C8H5LiO4 (space group P2_1/c) by r²SCAN+rVV10 -> rigidity modulus 11.9 GPa, modulus of elasticity in tension 30.6 GPa, Poisson coefficient 0.28, mass per unit volume 1.72 g/cm³, hydrostatic bulk modulus 17.3 GPa, universal elastic anisotropy (A_U) 9.5
RuEu3O7 (space group Cmcm) by DFT-r2SCAN -> rigidity modulus 74.5 GPa, modulus of elasticity in tension 189 GPa, Poisson coefficient 0.27, mass per unit volume 7.64 g/cm³, hydrostatic bulk modulus 130 GPa, universal elastic anisotropy (A_U) 0.34
GaIn4Y5 (space group P4/mmm) by DFT-r2SCAN -> rigidity modulus 26.4 GPa, modulus of elasticity in tension 69.3 GPa, Poisson coefficient 0.32, mass per unit volume 6.29 g/cm³, hydrostatic bulk modulus 62.8 GPa, universal elastic anisotropy (A_U) 3.9
Zr2PdTe4 (space group C2/m) by r²SCAN+rVV10 -> rigidity modulus 30.5 GPa, modulus of elasticity in tension 78.6 GPa, Poisson coefficient 0.29, mass per unit volume 7.21 g/cm³, hydrostatic bulk modulus 61.3 GPa, universal elastic anisotropy (A_U) 0.26
SnHf4MgC2 (space group P-6m2) by DFT-r2SCAN -> rigidity modulus 77.5 GPa, modulus of elasticity in tension 192 GPa, Poisson coefficient 0.24, mass per unit volume 10.3 g/cm³, hydrostatic bulk modulus 122 GPa, universal elastic anisotropy (A_U) 0.37
PtPd6Ca2SrB2 (space group R-3m) by DFT-r2SCAN -> rigidity modulus 49.1 GPa, modulus of elasticity in tension 129 GPa, Poisson coefficient 0.31, mass per unit volume 8.40 g/cm³, hydrostatic bulk modulus 116 GPa, universal elastic anisotropy (A_U) 0.58
LaPdCuGe2 (space group I-4m2) by DFT-r2SCAN -> rigidity modulus 49.4 GPa, modulus of elasticity in tension 129 GPa, Poisson coefficient 0.30, mass per unit volume 8.00 g/cm³, hydrostatic bulk modulus 108 GPa, universal elastic anisotropy (A_U) 0.17
Ga4Co5W (space group P4/mmm) by DFT-r2SCAN -> rigidity modulus 94.7 GPa, modulus of elasticity in tension 242 GPa, Poisson coefficient 0.28, mass per unit volume 10.5 g/cm³, hydrostatic bulk modulus 181 GPa, universal elastic anisotropy (A_U) 1.0
AuCuPdTi (space group I-4m2) by DFT-r2SCAN -> rigidity modulus 48.3 GPa, modulus of elasticity in tension 132 GPa, Poisson coefficient 0.37, mass per unit volume 11.6 g/cm³, hydrostatic bulk modulus 171 GPa, universal elastic anisotropy (A_U) 1.4
FeSmGe2O7 (space group P2_1/c) by r²SCAN+U -> rigidity modulus 58.2 GPa, modulus of elasticity in tension 153 GPa, Poisson coefficient 0.32, mass per unit volume 5.64 g/cm³, hydrostatic bulk modulus 139 GPa, universal elastic anisotropy (A_U) 0.74
PuLiNaCl6 (space group P-31c) by r²SCAN+rVV10 -> rigidity modulus 10.8 GPa, modulus of elasticity in tension 27.8 GPa, Poisson coefficient 0.29, mass per unit volume 3.58 g/cm³, hydrostatic bulk modulus 22.1 GPa, universal elastic anisotropy (A_U) 0.31
Ag3PdSr2 (space group Pmm2) by DFT-r2SCAN -> rigidity modulus 17.2 GPa, modulus of elasticity in tension 45.9 GPa, Poisson coefficient 0.34, mass per unit volume 6.49 g/cm³, hydrostatic bulk modulus 42.1 GPa, universal elastic anisotropy (A_U) 0.51
Au3Pd4YO12 (space group Im-3) by DFT-r2SCAN -> rigidity modulus 51.0 GPa, modulus of elasticity in tension 141 GPa, Poisson coefficient 0.39, mass per unit volume 9.41 g/cm³, hydrostatic bulk modulus 207 GPa, universal elastic anisotropy (A_U) 0.41
GaPdLu (space group Pnma) by DFT-r2SCAN -> rigidity modulus 31.9 GPa, modulus of elasticity in tension 87.4 GPa, Poisson coefficient 0.37, mass per unit volume 10.4 g/cm³, hydrostatic bulk modulus 111 GPa, universal elastic anisotropy (A_U) 0.95
Pb3O2I2 (space group Pnma) by r²SCAN+rVV10 -> rigidity modulus 10.5 GPa, modulus of elasticity in tension 27.5 GPa, Poisson coefficient 0.31, mass per unit volume 7.57 g/cm³, hydrostatic bulk modulus 22.3 GPa, universal elastic anisotropy (A_U) 1.5
IrDySi3 (space group I4mm) by DFT-r2SCAN -> rigidity modulus 65.5 GPa, modulus of elasticity in tension 170 GPa, Poisson coefficient 0.30, mass per unit volume 8.59 g/cm³, hydrostatic bulk modulus 140 GPa, universal elastic anisotropy (A_U) 0.06
Os4Sc11 (space group Fm-3m) by DFT-r2SCAN -> rigidity modulus 30.8 GPa, modulus of elasticity in tension 84.4 GPa, Poisson coefficient 0.37, mass per unit volume 7.04 g/cm³, hydrostatic bulk modulus 107 GPa, universal elastic anisotropy (A_U) 0.10
Fe3Co4Al (space group P4/mmm) by DFT-r2SCAN -> rigidity modulus 122 GPa, modulus of elasticity in tension 304 GPa, Poisson coefficient 0.25, mass per unit volume 7.81 g/cm³, hydrostatic bulk modulus 203 GPa, universal elastic anisotropy (A_U) 0.47
Hf2MoAg (space group P4/mmm) by DFT-r2SCAN -> rigidity modulus 47.3 GPa, modulus of elasticity in tension 127 GPa, Poisson coefficient 0.34, mass per unit volume 12.3 g/cm³, hydrostatic bulk modulus 133 GPa, universal elastic anisotropy (A_U) 0.15
C2H7Cl2MnNO2 (space group C2/c) by r²SCAN+U+rVV10 -> rigidity modulus 9.1 GPa, modulus of elasticity in tension 24.3 GPa, Poisson coefficient 0.34, mass per unit volume 2.02 g/cm³, hydrostatic bulk modulus 23.5 GPa, universal elastic anisotropy (A_U) 3.2
AgYLaCa (space group P4mm) by DFT-r2SCAN -> rigidity modulus 18.1 GPa, modulus of elasticity in tension 45.8 GPa, Poisson coefficient 0.26, mass per unit volume 4.96 g/cm³, hydrostatic bulk modulus 32.2 GPa, universal elastic anisotropy (A_U) 0.32
IrCoMn6 (space group Cmmm) by DFT-r2SCAN -> rigidity modulus 51.7 GPa, modulus of elasticity in tension 132 GPa, Poisson coefficient 0.27, mass per unit volume 8.87 g/cm³, hydrostatic bulk modulus 81.0 GPa, universal elastic anisotropy (A_U) 19
Al3Pt12W (space group P4/mmm) by DFT-r2SCAN -> rigidity modulus 97.4 GPa, modulus of elasticity in tension 259 GPa, Poisson coefficient 0.33, mass per unit volume 18.1 g/cm³, hydrostatic bulk modulus 251 GPa, universal elastic anisotropy (A_U) 0.21
NiSb2O6 (space group P4_2/mnm) by r²SCAN+U -> rigidity modulus 103 GPa, modulus of elasticity in tension 263 GPa, Poisson coefficient 0.28, mass per unit volume 6.58 g/cm³, hydrostatic bulk modulus 199 GPa, universal elastic anisotropy (A_U) 1.3